At the r2SCAN on HSE06 geometries level, the vacancy–F complex (VO–FO) in cubic yttrium oxide (space group Ia$\bar{3}$, No. 206) (charge 0, spin 1/2, about C1 symmetry, nucleus: O with 4 Y at 2.22 to 2.32 Å, 4.41 Å from the atom with the most spin) shows an e²qQ/h for ¹⁷O of -0.86 MHz and a Voronoi spin population of the atom of 0.037 electrons.